Compound  Functional  Highest polar longitudinal frequency [cm-1]
barium chlorapatite (Ba5(PO4)3Cl)  r2SCAN meta-GGA  1078